{"formula": "slab model of the antipolar orthorhombic Pbca HfO2 (100) surface (free-standing, 6 cation layers)", "case": "indexed with a = 10.0 Å, b = 5.2 Å, c = 5.0 Å, clean slab biaxially strained by -1.5%", "xc": "HSE06 on r2SCAN+rVV10 geometries", "remark": "not checked against measurements; the k-mesh can miss a band edge", "ionisation potential referenced to the higher of the two faces' vacuum levels [eV]": 8.30, "ionization energy of the surface with the lower vacuum level [eV]": 7.95, "electron affinity χ on the side with the higher vacuum level [eV]": 3.07, "χ (surface with lower E_vac) [eV]": 2.72, "theoretical band gap (counting any surface states) [eV]": 5.2}
{"formula": "free-standing Hf0.5Zr0.5O2 slab (parent phase: polar orthorhombic Pca21, orientation: (001), cation layers: 6)", "case": "c-axis polarization, alternating hafnium and zirconium planes, uptake of 3 H2O per face, negative face gaining 1 H⁺ from the positive face, both per 26 Å² cell", "xc": "HSE06 on r2SCAN+rVV10 geometries", "remark": "this method missed its lab check; some molecules are loosely bound and turn easily; sensitive to the arrangement of H; the k-mesh can miss a band edge", "bulk-referenced IP on the positive side of the polarization [eV]": 7.15, "ionization energy from the bulk VBM at the negative polar surface [eV]": 6.09}
{"formula": "free-standing ZrO2 slab (parent phase: polar orthorhombic Pca21, orientation: (110), cation layers: 7)", "case": "without surface passivation, polar axis along [001]", "xc": "one-shot HSE06 on r2SCAN+rVV10 orbitals and geometries", "remark": "this method missed its lab check; the k-mesh can miss a band edge", "E_vac − E_VBM(bulk) on the side with the higher vacuum level [eV]": 7.00, "ionization energy from the bulk VBM at the surface with the lower vacuum level [eV]": 6.85}